r2SCAN gives glassy Ta₀.₅₄Zr₀.₂₅Al₀.₂₁O₂.₁₇ (remark: a learned potential made the glass) an εs of 16.072.